Within SevenNet-0 (machine-learned potential), NiAg3Cu4 in P2/m, monoclinic is found to have a Voigt–Reuss–Hill shear modulus of 30.96 GPa, an isotropic Young's modulus in the Voigt–Reuss–Hill (VRH) scheme of 85.10 GPa, a Poisson's ratio from the Hill-averaged bulk and shear moduli of 0.374, a longitudinal sound speed in the polycrystalline material of 4.059 km/s, a polycrystalline transverse sound velocity of 1.819 km/s and a θ_D^el of 252.8 K.

Within PET-OMat-S (machine-learned potential), CoPdAs in F-43m, cubic is found to have a Voigt–Reuss–Hill shear modulus of 26.47 GPa, an isotropic Young's modulus in the Voigt–Reuss–Hill (VRH) scheme of 74.58 GPa, a total-energy difference E − E_P4/nmm of 201.4 meV atom⁻¹ and a Poisson's ratio from the Hill-averaged bulk and shear moduli of 0.409.

Within Stillinger-Weber (force field), Cd5Hg2S7 in R3m is found to have a Voigt–Reuss–Hill shear modulus of 36.00 GPa, an isotropic Young's modulus in the Voigt–Reuss–Hill (VRH) scheme of 90.75 GPa, an elastic modulus C11 of 114.3 GPa, an elastic modulus C12 of 38.72 GPa, an elastic modulus C13 of 35.84 GPa and an elastic modulus C33 of 118.7 GPa.

InSbTe2 in P4/mmm, tetragonal was studied in GAM (remark: doubtful: the k-mesh, or the interpolation on it, may be too coarse), where its Voigt–Reuss–Hill shear modulus equals 14.06 GPa, its isotropic Young's modulus in the Voigt–Reuss–Hill (VRH) scheme equals 36.70 GPa, its elastic modulus C11 equals 45.60 GPa, its elastic modulus C13 equals 21.53 GPa and its elastic modulus C33 equals 52.41 GPa.